Task: estimate the optPBE-vdW result for Ti3Te2 in I4/mmm, No. 139 (constrained to the Hf3Te2 lattice).
Answer: density of states N(E) averaged over approximately E_F ± 0.2 eV 1.102 states/eV per atom